Simulation summary

One Kr atom in organosilicate glass (SiCOH) with one methyl group to each Si (modelled as Si22C22O33H66) (at one cell's bottleneck, centred 1.68 Å from the nearest atom of the undisturbed glass, closest contact Kr to H 2.78 Å) was studied in PBE0-D3(BJ) on r2SCAN+rVV10 geometries (remark: not checked against measurements; the glass is a bond-switching model; what the saddle joins is unconfirmed; the top is approximate, as no saddle converged), where its E_TS − E_gas for permeation (TS: highest point of the easiest path through the glass, gas: free-gas reference state) equals 0.35 eV and its E_TS − E_min for diffusion (TS: highest point of the easiest path through the glass, min: lowest-energy site) equals 0.61 eV.
One Ne atom in amorphous-phase ZrSiO4 (at one cell's bottleneck, in a ring of 2 Zr, 4 Si and 6 O atoms, centred 1.61 Å from the nearest atom of the undisturbed glass, closest contact Ne to O 2.32 Å) was studied in PBE0-D3(BJ) on r2SCAN+rVV10 geometries (remark: not checked against measurements; a learned potential made the glass), where its E_TS − E_gas for permeation (TS: highest point of the easiest path through the glass, gas: free-gas reference state) equals 1.35 eV and its E_TS − E_min for diffusion (TS: highest point of the easiest path through the glass, min: lowest-energy site) equals 1.42 eV.
Within r2SCAN on r2SCAN+rVV10 geometries, one H2 molecule in amorphous-phase As2Se3 (bottleneck geometry for a single cell: centre to nearest atom of the empty glass 1.98 Å, shortest guest–glass separation H···Se 2.56 Å) (remark: not checked against measurements; a learned potential made the glass) is found to have an E_TS − E_gas for permeation (TS: highest point of the easiest path through the glass, gas: free-gas reference state) of 0.63 eV and an E_TS − E_min for diffusion (TS: highest point of the easiest path through the glass, min: lowest-energy site) of 0.59 eV.
Within PBE0-D3(BJ) on r2SCAN+rVV10 geometries, one Cl2 molecule in amorphous SiO2 of ordinary density, built by bond switching (at one cell's bottleneck, in a ring of 7 Si and 7 O atoms, centred 2.54 Å from the nearest atom of the undisturbed glass, closest contact Cl to O 2.61 Å) (remark: not checked against measurements; the glass is a bond-switching model) is found to have an E_TS − E_gas for permeation (TS: highest point of the easiest path through the glass, gas: free-gas reference state) of 1.32 eV and an E_TS − E_min for diffusion (TS: highest point of the easiest path through the glass, min: lowest-energy site) of 1.91 eV.
One Ne atom in amorphous-phase ZnSnO3 (bottleneck geometry for a single cell: centre to nearest atom of the empty glass 1.04 Å, shortest guest–glass separation Ne···Zn 2.11 Å) was studied in rev-vdW-DF2 on r2SCAN+rVV10 geometries (remark: not checked against measurements; a learned potential made the glass; bonds of the glass change; the gas only turns or shifts at the saddle), where its E_TS − E_gas for permeation (TS: highest point of the easiest path through the glass, gas: free-gas reference state) equals 2.28 eV and its E_TS − E_min for diffusion (TS: highest point of the easiest path through the glass, min: lowest-energy site) equals 1.58 eV.
One triplet O2 molecule in amorphous-phase GeS2 (at one cell's bottleneck, in a ring of 9 Ge and 9 S atoms, centred 2.48 Å from the nearest atom of the undisturbed glass, closest contact O to S 3.00 Å) was studied in rev-vdW-DF2 on r2SCAN+rVV10 geometries (remark: not checked against measurements; a learned potential made the glass; the search can miss sites where the gas takes an electron or reacts; the top is approximate, as no saddle converged), where its E_TS − E_gas for permeation (TS: highest point of the easiest path through the glass, gas: free-gas reference state) equals 0.13 eV and its E_TS − E_min for diffusion (TS: highest point of the easiest path through the glass, min: lowest-energy site) equals 0.38 eV.
Within r2SCAN on r2SCAN+rVV10 geometries, one Cl2 molecule in OH-containing amorphous SiO2 (OH/Si molar ratio 1/6, cell composition Si36O75H6) (bottleneck geometry for a single cell: centre to nearest atom of the empty glass 2.2 Å, shortest guest–glass separation Cl···H 2.75 Å) (remark: not checked against measurements; the glass is a bond-switching model) is found to have an E_TS − E_gas for permeation (TS: highest point of the easiest path through the glass, gas: free-gas reference state) of 1.09 eV and an E_TS − E_min for diffusion (TS: highest point of the easiest path through the glass, min: lowest-energy site) of 1.29 eV.
One H2 molecule in amorphous-phase LaAlO3 (at one cell's bottleneck, in a ring of 2 Al, 2 La and 4 O atoms, centred 1.13 Å from the nearest atom of the undisturbed glass, closest contact H to O 1.87 Å) was studied in PBE0-D3(BJ) on r2SCAN+rVV10 geometries (remark: not checked against measurements; a learned potential made the glass; bonds of the glass change; for the intact gas, which may also react with the glass), where its E_TS − E_gas for permeation (TS: highest point of the easiest path through the glass, gas: free-gas reference state) equals 1.22 eV.